First-principles data

CsCl-type ScAu
functional: r²SCAN
electronic density of states near the Fermi level (within about 0.2 eV): 0.630 states/eV per atom
avg. Fermi velocity v$_F$: 5.996 10⁵ m/s

Zr$_3$VIn$_2$C$_2$ (space group P3m1, #156), (11$\bar{2}$0) surface plane, 6.5 Å film
functional: PBEsol
electronic density of states near the Fermi level (within about 0.2 eV): 0.726 states/eV per atom

MoIr (space group P4/mmm, #123), (101) surface plane, 8.9 Å film
functional: r²SCAN+D3(BJ)-ATM
electronic density of states near the Fermi level (within about 0.2 eV): 0.788 states/eV per atom

ThAu$_2$In, slab cut parallel to the (110) plane, about 12 Å thick, with Ag for the outermost Au
functional: HSEsol
electronic density of states near the Fermi level (within about 0.2 eV): 0.392 states/eV per atom